First-principles data

We ran DFT (PBEsol) on the neutral Nb vacancy (V_Nb) in ordered Ta₀.₅Nb₀.₅P (No. 44) (32-atom host supercell) and found that its density of states within about 0.4 eV of the Fermi level is 0.453 states/eV per atom.

We ran r2SCAN meta-GGA on Fe substituting for Be in NaBeAs (P63/mmc) (1 in 8) and found that its substitution energy is 1.5 eV.

We ran DFT (PBEsol) on Na₂Cd₃Se₄ (No. 215) and found that its density is 4.646 g/cm³, its mean distance to the nearest neighbour is 2.706 Å, its lattice constant a is 6.299 Å and its mean distance from Se to its 5 nearest neighbours is 2.720 Å.

When TiAu₄ (No. 87) is calculated with DFT (PBEsol) (remark: doubtful), the density of states within about 0.4 eV of the Fermi level is 0.494 states/eV per atom.